With r2SCAN+rVV10, we obtain for CaGa6Ni2Pd2 [Amm2, orthorhombic] (remark: doubtful: it includes the strain energy of another functional's geometry) a ΔH_mix relative to CaPd4Ga6 (P-6m2) and CaNi4Ga6 (P-6m2) of -6.851 meV atom⁻¹.